Relaxed structures from a DFT study of Si on Hf's site near the interface of amorphous HfO2 on amorphous InGaZn4O7

They can include metastable forms and reference structures, such as a clean host or a free molecule. Learned potentials proposed many of the starting structures, and made any amorphous part.

A periodic cell (Ga11Hf39In11O157SiZn44), relaxed in r2SCAN:
263
Lattice="11 0 0 0 11 0 0 0 26.5684" pbc="T T T"
O 4.432 8.55 0.138
O 10.959 7.115 0.596
In 1.484 2.579 0.709
O 2.928 6.443 0.659
O 9.715 9.509 0.92
O 6.766 8.955 0.97
Zn 0.125 10.835 1.018
Zn 7.324 7.092 1.143
O 6.151 5.529 1.328
O 1.865 9.971 1.277
Zn 5.882 1.76 1.399
O 1.284 4.485 1.404
Zn 2.848 8.358 1.406
O 5.158 10.949 1.524
In 7.977 10.503 1.63
O 10.841 1.613 1.959
Zn 4.413 6.02 1.982
Zn 3.295 0.066 2.066
Zn 10.128 7.94 2.201
O 7.78 1.447 2.307
O 2.603 1.878 2.359
Zn 5.506 9.147 2.543
O 5.397 3.197 2.578
Ga 9.285 2.368 2.746
O 8.88 4.133 2.664
Zn 6.907 4.336 2.698
O 8.397 7.263 2.8
O 4.185 7.809 2.867
Zn 1.448 5.181 3.152
Zn 0.966 1.84 3.627
O 3.428 5.413 3.593
O 0.096 6.503 3.642
O 7.004 9.974 3.615
In 3.703 3.199 3.689
O 10.218 9.192 3.925
O 3.931 10.61 3.957
In 9 5.723 4.115
Zn 5.727 0.256 4.386
O 1.683 3.524 4.371
O 9.93 1.881 4.488
Zn 8.179 8.757 4.543
O 7.055 4.874 4.617
Ga 3.558 7.051 4.594
O 2.146 8.386 4.555
Ga 0.366 7.961 4.75
Zn 10.102 10.957 4.755
O 1.242 0.326 5.04
O 4.968 2.072 5.039
Ga 2.708 10.062 5.148
Zn 6.338 3.348 5.465
O 8.196 7.206 5.679
O 4.989 7.39 5.712
Zn 0.989 4.717 5.829
O 9.986 4.976 5.85
Zn 9.516 3.069 6.076
Zn 6.472 6.149 6.07
O 8.831 10.355 6.112
O 2.337 6.128 6.177
O 5.951 10.854 6.391
O 0.029 7.92 6.546
Ga 1.145 1.391 6.582
O 7.727 2.414 6.725
Zn 4.639 1.328 6.791
O 0.439 3.043 6.849
O 5.319 4.521 6.848
Zn 5.307 8.986 6.769
O 3.254 9.516 6.87
Ga 7.641 0.492 6.952
In 9.389 6.603 7.321
O 2.798 1.141 7.362
Zn 3.663 5.321 7.35
Zn 10.222 9.573 7.393
Zn 1.961 7.736 7.461
O 10.951 0.415 7.603
O 7.559 5.57 8.018
In 6.522 3.7 8.422
O 6.284 8.391 8.402
O 5.157 2.062 8.534
Ga 2.591 10.508 8.466
Zn 0.586 3.925 8.628
O 2.558 4.183 8.734
O 10.642 5.611 8.694
O 1.284 9.19 8.662
O 7.599 0.297 8.771
O 3.435 7.014 8.771
O 9.351 8.41 8.767
Zn 3.222 2.397 9.206
Ga 0.109 1.001 9.35
Zn 4.575 8.458 9.507
In 6.654 6.549 9.641
Zn 5.615 0.559 9.664
O 10.56 2.684 9.713
O 4.056 10.317 9.655
O 1.91 0.86 9.761
In 7.7 9.412 9.863
O 5.272 4.955 10.01
In 3.199 5.563 10.256
In 10.941 8.963 10.296
O 10.016 10.924 10.31
Zn 8.161 1.374 10.442
O 7.275 3.162 10.424
Ga 10.207 5.935 10.415
O 8.372 6.171 10.881
O 5.998 8.141 10.927
O 6.787 0.041 11.13
O 3.895 2.188 11.073
O 0.487 7.081 11.082
Zn 5.456 3.361 11.32
O 8.982 8.946 11.542
In 3.013 0.165 11.633
Zn 8.362 4.295 11.606
O 1.541 9.687 11.636
Zn 10.729 2.688 11.666
O 10.361 4.593 11.711
O 2.217 4.698 11.887
O 3.775 6.925 12.008
Zn 2.133 7.987 12.081
O 9.029 1.667 12.24
Zn 9.661 10.731 12.235
Zn 2.511 2.814 12.529
Zn 8.36 7.439 12.548
O 0.946 1.668 12.695
Ga 5.134 8.091 12.667
O 4.504 9.909 12.771
Zn 0.541 5.674 12.892
Zn 6.272 10.869 12.971
O 5.223 4.104 13.158
Zn 3.648 5.309 13.162
O 6.608 7.082 13.389
O 3.593 1.322 13.556
O 8.271 4.163 13.567
O 1.5 7.241 13.746
O 6.479 1.724 13.826
Ga 8.227 2.317 13.813
O 9.681 6.716 13.851
Zn 6.588 5.167 13.967
O 10.196 10.129 13.953
Zn 10.838 8.303 14.228
O 2.879 3.783 14.325
O 7.03 9.614 14.286
Zn 0.295 1.143 14.412
O 4.483 7.917 14.614
Zn 3.896 10.68 14.645
Hf 4.799 2.47 14.719
O 0.338 4.591 14.797
O 9.334 1.492 15.035
O 2.232 9.921 15.117
Hf 9.382 5.316 15.333
Hf 8.656 10.324 15.343
Si 1.825 4.401 15.409
Hf 2.583 7.892 15.442
Hf 6.484 7.845 15.477
O 7.35 5.935 15.649
O 2.583 5.81 15.867
O 4.81 0.88 16.038
O 8.45 8.349 16.047
O 5.132 3.914 16.132
O 0.604 8.139 16.093
O 0.805 1.23 16.219
O 8.336 3.769 16.179
O 7.563 0.566 16.506
O 10.105 10.105 16.696
O 2.057 3.577 16.779
O 5.875 9.142 16.91
Hf 1.248 10.37 16.932
O 5.287 6.496 17.029
O 9.911 6.078 17.086
Hf 8.906 2.079 17.194
O 2.926 8.646 17.296
Hf 6.775 4.682 17.42
Hf 10.046 8.109 17.396
Hf 3.651 4.861 17.529
Hf 5.91 0.163 17.663
O 10.371 3.531 17.959
O 2.173 0.571 18.213
Hf 1.068 2.208 18.241
Hf 4.588 7.989 18.213
O 7.42 2.858 18.314
O 10.239 1.05 18.366
O 0.327 9.351 18.633
O 5.17 4.295 18.698
O 7.825 5.822 18.751
O 3.217 6.361 18.774
O 8.771 8.622 18.935
O 4.867 9.903 18.949
O 7.582 0.294 18.999
O 2.571 3.804 19.132
O 5.176 1.491 19.212
Hf 9.756 5.073 19.186
O 0.415 6.779 19.422
Hf 9.429 10.592 19.573
O 5.718 7.426 19.878
Hf 4.29 3.152 20.193
O 0.817 1.843 20.342
Hf 1.9 5.565 20.3
Hf 7.759 7.594 20.331
Hf 7.354 1.982 20.374
O 8.827 3.601 20.378
Hf 1.095 8.671 20.375
O 0.196 4.441 20.511
O 2.499 10.18 20.626
Hf 4.445 10.915 20.577
O 9.117 1.119 20.874
O 9.085 6.304 21.018
O 10.95 10.247 21.033
O 6.018 3.399 21.141
O 2.653 7.469 21.115
O 3.463 1.585 21.255
O 8.437 9.464 21.312
O 6.272 0.458 21.403
Hf 10.321 2.737 21.444
O 3.531 4.766 21.411
Hf 4.769 7.312 21.73
Hf 1.649 0.65 21.811
O 4.825 9.387 21.878
O 0.039 7.893 22.072
O 6.81 7.916 22.204
O 1.322 5.704 22.449
O 5.821 5.83 22.649
O 7.74 2.405 22.733
O 1.508 2.941 22.686
Hf 6.713 9.967 22.676
Hf 10.109 5.999 22.751
O 10.856 1.002 22.91
Hf 10.035 9.785 22.864
O 10.251 3.926 23.133
Hf 6.52 3.985 23.063
O 1.522 9.645 23.073
Hf 2.756 4.31 23.285
Hf 1.738 7.587 23.364
O 3.785 7.427 23.485
O 4.603 3.362 23.6
O 8.258 5.386 23.622
O 8.367 10.731 23.625
O 9.035 7.999 23.708
O 2.44 0.846 23.781
Hf 7.125 7.038 24.148
O 5.76 0.549 24.227
Hf 0.462 2.338 24.428
O 6.213 8.884 24.531
Hf 7.77 1.403 24.617
O 0.063 6.707 24.573
Hf 4.107 1.734 24.815
O 2.501 5.679 24.796
Zn 9.131 4.024 24.935
O 10.737 9.733 24.862
Hf 1.848 10.326 25.05
O 9.554 2.026 25.121
O 7.153 3.444 25.063
O 2.386 3.007 25.228
O 5.648 6.028 25.272
O 2.154 8.319 25.269
Hf 3.961 7.082 25.506
O 0.02 4.069 25.69
Hf 9.898 8.094 25.691
O 3.7 10.94 25.783
O 0.895 0.934 26.033
O 8.193 7.082 25.959
Hf 5.602 10.119 26.085
O 7.272 0.369 26.346
Zn 5.877 4.314 26.319
Hf 1.091 5.685 26.336
O 4.949 2.575 26.413

A periodic cell (Ga11Hf39In11O157SiZn44), relaxed in r2SCAN:
263
Lattice="11 0 0 0 11 0 0 0 26.5684" pbc="T T T"
O 4.394 8.627 0.18
O 10.98 7.121 0.565
O 2.966 6.489 0.672
In 1.469 2.522 0.833
O 6.783 8.965 0.929
O 9.728 9.493 0.879
Zn 0.169 10.785 1.036
Zn 7.35 7.103 1.119
O 6.18 5.547 1.327
Zn 5.911 1.792 1.441
O 1.323 4.481 1.471
Zn 2.86 8.362 1.482
O 1.858 9.954 1.51
O 5.173 10.98 1.543
In 8.003 10.502 1.605
O 10.851 1.576 2.01
Zn 4.428 5.999 1.983
Zn 3.323 0.055 2.153
Zn 10.162 7.919 2.184
O 7.792 1.434 2.328
O 2.62 1.855 2.464
Zn 5.543 9.126 2.51
O 5.383 3.245 2.577
O 8.89 4.117 2.686
Zn 6.916 4.356 2.708
Ga 9.296 2.353 2.778
O 8.422 7.247 2.791
O 4.25 7.786 2.894
Zn 1.463 5.16 3.226
O 3.444 5.407 3.622
O 7.045 9.945 3.587
Zn 0.98 1.821 3.7
In 3.724 3.2 3.742
O 0.1 6.479 3.657
O 10.251 9.152 3.913
O 3.977 10.563 4.007
In 9.027 5.703 4.131
Zn 5.774 0.22 4.373
O 1.705 3.508 4.439
O 9.948 1.855 4.513
Zn 8.204 8.692 4.489
O 7.073 4.865 4.637
Ga 3.62 7.036 4.602
O 2.179 8.326 4.566
Zn 10.133 10.919 4.722
Ga 0.392 7.929 4.767
O 5.024 2.04 5.024
O 1.248 0.269 5.061
Ga 2.721 10.011 5.158
Zn 6.359 3.338 5.478
O 8.246 7.179 5.683
O 5.026 7.348 5.744
Zn 1.019 4.667 5.916
O 10.019 4.937 5.871
Zn 9.537 3.04 6.102
Zn 6.506 6.117 6.112
O 8.861 10.347 6.084
O 2.345 6.07 6.28
O 5.983 10.817 6.379
Ga 1.159 1.323 6.615
O 0.059 7.896 6.566
O 7.745 2.391 6.727
Zn 4.663 1.29 6.763
Zn 5.339 8.962 6.761
Ga 7.667 0.474 6.915
O 0.44 2.968 6.904
O 5.305 4.463 6.881
O 3.273 9.451 6.87
O 2.836 1.093 7.334
In 9.431 6.543 7.336
Zn 10.183 9.528 7.356
Zn 3.677 5.284 7.472
Zn 1.971 7.639 7.535
O 0.046 0.281 7.658
O 7.568 5.512 7.983
In 6.521 3.636 8.433
O 6.31 8.327 8.379
Ga 2.638 10.432 8.433
O 5.185 1.986 8.522
O 7.669 0.248 8.729
Zn 0.577 3.824 8.702
O 10.619 5.505 8.741
O 9.375 8.35 8.736
O 1.418 9.061 8.796
O 2.542 4.125 8.877
O 3.475 6.883 8.873
Zn 3.269 2.339 9.207
Ga 0.174 0.889 9.409
Zn 4.603 8.361 9.491
Zn 5.714 0.494 9.623
In 6.69 6.445 9.628
O 4.149 10.248 9.59
O 1.989 0.762 9.724
O 10.534 2.547 9.749
In 7.707 9.326 9.792
O 5.301 4.874 10.052
Zn 8.243 1.371 10.338
In 10.929 8.879 10.296
O 10.06 10.8 10.331
O 7.283 3.105 10.417
In 3.25 5.453 10.428
Ga 10.254 5.833 10.484
O 8.402 6.072 10.887
O 6.049 7.996 10.896
O 0.538 7.025 11.04
O 3.939 2.146 11.071
O 6.906 10.964 11.087
Zn 5.478 3.313 11.394
In 3.184 0.099 11.504
O 8.914 8.806 11.498
Zn 8.369 4.224 11.631
Zn 10.75 2.546 11.738
O 10.402 4.477 11.766
O 1.579 9.7 11.813
Zn 2.11 7.903 12.024
O 2.265 4.606 12.133
O 3.755 6.866 12.097
O 9.012 1.598 12.198
Zn 9.329 10.617 12.182
O 1.091 1.446 12.475
Zn 8.244 7.325 12.537
O 4.626 9.809 12.532
Zn 2.558 2.685 12.609
Ga 5.158 8.022 12.599
Zn 6.302 10.813 12.921
Zn 0.601 5.453 13.05
O 5.012 4.006 13.21
O 3.688 1.03 13.48
Zn 3.526 5.298 13.503
O 6.487 7.007 13.485
Zn 0.983 10.82 13.492
O 8.122 4.101 13.554
O 6.414 1.655 13.735
Ga 8.164 2.253 13.749
O 1.413 7.232 13.695
O 9.589 6.624 13.819
O 10.204 9.944 13.785
Zn 6.417 5.011 14.125
Zn 10.738 8.127 14.26
O 7.135 9.607 14.274
Zn 4.051 10.382 14.599
Hf 4.704 2.289 14.698
O 2.562 3.072 14.654
O 4.499 8.384 14.694
O 0.228 4.45 14.812
O 9.185 1.345 14.941
O 2.057 10.033 14.963
O 3.159 5.909 15.304
Hf 2.57 7.831 15.302
Hf 8.764 10.294 15.313
Hf 9.341 5.327 15.364
Hf 6.532 7.854 15.534
Si 1.244 3.387 15.58
O 7.332 5.893 15.692
O 5.236 3.903 15.937
O 4.871 0.775 16.032
O 8.407 3.718 16.138
O 0.673 7.894 16.096
O 8.53 8.327 16.084
O 0.307 2.224 16.243
O 10.397 10.073 16.497
O 7.774 0.394 16.697
O 5.231 6.65 16.887
Hf 9.143 2.025 16.974
O 1.952 3.938 16.963
O 5.975 9.136 17.023
Hf 1.395 10.269 16.981
Hf 3.697 5.05 17.099
O 9.853 6.069 17.145
O 2.921 8.824 17.129
Hf 6.796 4.474 17.39
Hf 10.156 8.063 17.431
Hf 5.978 0.138 17.684
O 2.041 0.873 17.855
O 7.451 2.693 18.205
O 10.278 3.593 18.229
Hf 4.528 8.046 18.184
O 10.217 1.002 18.377
Hf 0.959 2.452 18.455
O 5.01 4.246 18.468
O 3.124 6.374 18.487
O 0.467 9.347 18.594
O 7.687 5.697 18.68
O 8.85 8.662 18.93
O 4.7 9.993 18.892
O 7.412 0.146 19.173
O 5.168 1.56 19.218
Hf 9.574 5.173 19.253
O 2.311 3.812 19.419
O 0.327 6.841 19.361
Hf 9.335 10.648 19.599
O 5.68 7.517 19.826
Hf 4.22 3.271 20.094
Hf 1.838 5.679 20.204
Hf 7.223 2.003 20.276
O 8.62 3.676 20.429
Hf 7.693 7.806 20.368
Hf 1.077 8.787 20.416
O 0.622 2.011 20.482
O 2.397 10.366 20.513
Hf 4.386 0.006 20.554
O 10.92 4.714 20.821
O 2.697 7.605 20.819
O 8.973 1.155 20.862
O 8.943 6.445 20.973
O 10.867 10.343 21.045
O 5.933 3.423 21.124
O 3.368 1.696 21.161
O 3.667 5.089 21.24
O 8.368 9.536 21.321
O 6.151 0.577 21.483
Hf 10.02 2.77 21.57
Hf 4.718 7.342 21.68
Hf 1.59 0.767 21.801
O 4.712 9.458 21.86
O 10.966 7.961 22.07
O 6.703 8.03 22.209
O 1.432 5.894 22.362
Hf 10.207 5.916 22.531
O 7.908 2.537 22.732
O 5.829 5.889 22.656
Hf 6.549 10.095 22.771
O 10.86 1.164 22.94
O 1.78 3.237 22.93
Hf 9.913 9.866 22.874
Hf 6.594 4.056 22.991
O 1.606 9.723 22.969
O 10.335 3.934 23.239
Hf 3 4.662 23.176
O 3.643 7.28 23.391
Hf 1.607 7.707 23.421
O 8.317 5.483 23.489
O 4.672 3.473 23.641
O 8.297 10.87 23.586
O 2.401 0.979 23.757
O 8.885 8.238 23.784
Hf 7.124 7.087 24.113
O 5.744 0.573 24.249
Hf 0.564 2.48 24.474
O 0.02 6.733 24.49
O 6.049 8.884 24.548
Hf 7.801 1.506 24.685
O 10.79 9.702 24.766
Hf 4.08 1.877 24.861
Zn 9.167 4.13 24.938
O 2.515 5.669 24.881
O 7.214 3.574 25.014
Hf 1.853 10.437 24.977
O 9.584 2.08 25.14
O 2.187 8.424 25.246
O 5.626 6.116 25.274
Hf 3.945 7.177 25.499
O 2.419 2.915 25.564
Hf 9.884 8.1 25.656
O 3.67 0.026 25.772
O 0.018 4.104 25.758
O 8.212 7.021 25.929
O 0.851 0.885 26.048
Hf 5.567 10.186 26.1
O 7.297 0.388 26.341
Zn 5.924 4.395 26.283
O 5.124 2.593 26.385
Hf 1.123 5.655 26.407

A periodic cell (Ga11Hf39In11O157SiZn44), relaxed in r2SCAN:
263
Lattice="11 0 0 0 11 0 0 0 26.5684" pbc="T T T"
O 4.385 8.599 0.134
O 10.949 7.102 0.549
O 2.948 6.459 0.662
In 1.476 2.496 0.845
O 6.763 8.947 0.922
O 9.713 9.476 0.878
Zn 7.34 7.087 1.119
Zn 0.145 10.771 1.054
O 6.172 5.527 1.319
Zn 5.896 1.776 1.445
O 1.868 9.949 1.425
O 1.293 4.458 1.464
Zn 2.864 8.347 1.462
O 5.173 10.96 1.523
In 7.985 10.481 1.605
O 10.852 1.557 2.019
Zn 4.422 5.983 1.976
Zn 3.323 0.035 2.141
Zn 10.143 7.898 2.181
O 7.79 1.417 2.316
O 2.626 1.833 2.47
Zn 5.54 9.112 2.526
O 5.378 3.232 2.573
O 8.888 4.096 2.684
Zn 6.914 4.339 2.707
Ga 9.291 2.333 2.786
O 8.412 7.225 2.783
O 4.234 7.773 2.875
Zn 1.463 5.147 3.215
O 3.444 5.393 3.611
O 0.103 6.474 3.633
O 7.045 9.928 3.588
Zn 0.979 1.808 3.708
In 3.731 3.185 3.753
O 10.253 9.148 3.901
O 3.988 10.544 3.989
In 9.023 5.691 4.127
Zn 5.782 0.21 4.383
O 1.709 3.499 4.427
O 9.953 1.838 4.52
Zn 8.213 8.71 4.538
O 7.074 4.842 4.633
Ga 3.616 7.016 4.606
O 2.183 8.322 4.564
Ga 0.394 7.922 4.746
Zn 10.145 10.903 4.752
O 5.033 2.029 5.032
O 1.264 0.256 5.062
Ga 2.743 10.002 5.16
Zn 6.382 3.315 5.496
O 8.244 7.158 5.681
O 5.044 7.342 5.716
Zn 1.032 4.673 5.905
O 10.03 4.926 5.856
Zn 9.56 3.03 6.115
Zn 6.509 6.098 6.108
O 8.871 10.294 6.095
O 2.382 6.064 6.261
O 6.008 10.803 6.375
O 0.06 7.86 6.541
Ga 1.177 1.327 6.61
O 7.769 2.368 6.735
Zn 4.695 1.271 6.78
Zn 5.369 8.942 6.76
Ga 7.695 0.443 6.938
O 0.479 2.983 6.897
O 5.33 4.456 6.889
O 3.314 9.438 6.862
O 2.854 1.072 7.317
In 9.439 6.534 7.332
Zn 10.262 9.51 7.383
Zn 3.695 5.27 7.482
Zn 1.998 7.644 7.502
O 10.981 0.345 7.616
O 7.594 5.493 7.996
In 6.55 3.622 8.447
O 6.344 8.317 8.377
Ga 2.661 10.429 8.429
O 5.205 1.977 8.533
O 7.664 0.237 8.75
Zn 0.621 3.829 8.699
O 10.627 5.486 8.725
O 1.345 9.115 8.658
O 9.401 8.334 8.751
O 2.584 4.126 8.88
O 3.48 6.903 8.869
Zn 3.29 2.329 9.212
Ga 0.166 0.897 9.376
Zn 4.635 8.374 9.482
In 6.727 6.45 9.634
O 4.136 10.241 9.606
Zn 5.69 0.489 9.679
O 1.983 0.772 9.699
O 10.57 2.564 9.751
In 7.755 9.332 9.817
O 5.333 4.875 10.048
In 10.991 8.871 10.293
O 10.05 10.811 10.305
Zn 8.261 1.331 10.399
O 7.32 3.082 10.441
In 3.282 5.481 10.434
Ga 10.275 5.819 10.47
O 8.428 6.06 10.91
O 6.07 8.009 10.889
O 0.571 6.986 11.017
O 3.991 2.109 11.066
O 6.916 10.958 11.109
Zn 5.512 3.32 11.389
O 8.987 8.811 11.533
In 3.058 0.07 11.567
Zn 8.417 4.195 11.638
O 1.579 9.585 11.648
Zn 10.817 2.547 11.719
O 10.428 4.466 11.766
Zn 2.139 7.856 12.043
O 2.284 4.625 12.097
O 3.793 6.829 12.145
Zn 9.504 10.609 12.199
O 9.095 1.591 12.269
O 1.187 1.423 12.413
Zn 2.648 2.712 12.488
Zn 8.322 7.322 12.557
Ga 5.171 8.02 12.586
O 4.61 9.803 12.557
Zn 6.307 10.801 12.931
Zn 0.606 5.44 13.05
O 5.108 4.024 13.213
O 3.701 1.039 13.514
O 6.541 7.049 13.456
O 8.205 4.096 13.584
Zn 3.509 5.221 13.591
O 1.418 7.186 13.712
O 6.482 1.64 13.773
Ga 8.233 2.245 13.807
O 9.652 6.61 13.876
O 10.254 10.057 13.878
Zn 0.879 0.337 13.997
Zn 6.497 5.081 14.026
Zn 10.778 8.194 14.23
O 7.153 9.614 14.289
O 2.755 3.289 14.469
Zn 4.038 10.362 14.587
Hf 4.769 2.291 14.687
O 4.512 8.343 14.725
O 0.209 4.191 14.781
O 2.074 9.996 14.964
O 9.183 1.45 15.142
Hf 9.382 5.212 15.34
Hf 2.564 7.833 15.323
Si 1.374 3.135 15.355
O 3.137 5.907 15.417
Hf 8.75 10.338 15.36
O 0.906 1.602 15.527
Hf 6.551 7.875 15.518
O 7.355 5.925 15.63
O 5.129 3.866 16.012
O 4.8 0.765 16.053
O 0.655 7.927 16.09
O 8.504 8.374 16.119
O 8.253 3.764 16.214
O 7.589 0.394 16.648
O 10.354 10.07 16.556
O 1.871 3.622 16.851
Hf 1.365 10.31 16.942
O 5.333 6.536 16.991
O 5.905 9.099 17.027
Hf 3.526 4.877 17.139
O 9.849 6.04 17.095
Hf 8.785 2.059 17.172
O 2.902 8.824 17.15
Hf 6.665 4.702 17.362
Hf 10.152 8.045 17.427
Hf 5.853 0.097 17.688
O 1.975 0.836 17.987
O 10.258 3.545 18.057
Hf 4.493 7.973 18.17
O 10.155 1.035 18.316
O 7.27 2.814 18.283
O 3.033 6.337 18.43
Hf 0.898 2.394 18.529
O 4.942 4.296 18.516
O 0.462 9.342 18.589
O 7.702 5.825 18.713
O 8.828 8.668 18.925
O 4.684 9.918 18.954
O 7.429 0.241 19.099
O 5.093 1.52 19.224
Hf 9.581 5.15 19.195
O 2.303 3.834 19.287
O 0.262 6.804 19.301
Hf 9.309 10.634 19.592
O 5.63 7.461 19.823
Hf 4.187 3.257 20.089
Hf 1.807 5.679 20.165
Hf 7.19 2.003 20.317
Hf 7.668 7.724 20.301
O 8.642 3.648 20.357
Hf 1.065 8.802 20.401
O 0.604 2.01 20.499
O 2.376 10.354 20.559
Hf 4.351 10.991 20.575
O 10.925 4.678 20.759
O 2.676 7.584 20.77
O 8.959 1.14 20.863
O 8.951 6.409 20.951
O 10.848 10.348 21.036
O 5.893 3.426 21.121
O 3.33 1.692 21.184
O 3.586 5.027 21.23
O 8.332 9.522 21.289
O 6.138 0.548 21.467
Hf 9.984 2.763 21.581
Hf 4.692 7.35 21.678
Hf 1.572 0.758 21.85
O 4.7 9.439 21.88
O 10.948 7.963 22.047
O 6.701 7.987 22.165
O 1.387 5.887 22.344
Hf 10.182 5.913 22.515
O 5.77 5.878 22.647
O 7.87 2.552 22.674
Hf 6.576 10.043 22.726
O 10.825 1.152 22.945
O 1.715 3.192 22.922
Hf 9.899 9.857 22.864
Hf 6.537 4.057 22.994
O 1.571 9.721 22.993
O 10.295 3.944 23.219
Hf 2.931 4.625 23.161
O 3.597 7.275 23.381
Hf 1.568 7.696 23.423
O 8.275 5.476 23.469
O 4.618 3.461 23.636
O 8.284 10.875 23.558
O 2.376 0.958 23.785
O 8.857 8.238 23.766
Hf 7.103 7.077 24.103
O 5.728 0.582 24.241
Hf 0.521 2.457 24.498
O 10.975 6.728 24.468
O 6.066 8.888 24.511
Hf 7.755 1.483 24.673
O 10.755 9.696 24.766
Hf 4.064 1.859 24.864
Zn 9.128 4.127 24.918
O 2.463 5.649 24.861
O 7.176 3.555 24.989
Hf 1.831 10.414 25.016
O 9.54 2.08 25.121
O 5.601 6.097 25.258
O 2.143 8.393 25.255
Hf 3.907 7.137 25.483
O 2.389 2.906 25.564
Hf 9.855 8.092 25.649
O 10.976 4.101 25.739
O 3.66 0.01 25.775
O 8.185 7.01 25.914
O 0.815 0.879 26.052
Hf 5.559 10.164 26.083
O 7.297 0.36 26.322
Zn 5.904 4.38 26.283
O 5.104 2.581 26.387
Hf 1.092 5.632 26.406
